Computed values

Calculations on monoclinic Fe2RuCo3Ni6 (No. 8) with WC (remark: doubtful: it includes the strain energy of another functional's geometry) yield an energy of mixing from FeCoNi2 and RuCoNi2 in the R3m structure of -3.589 meV/atom.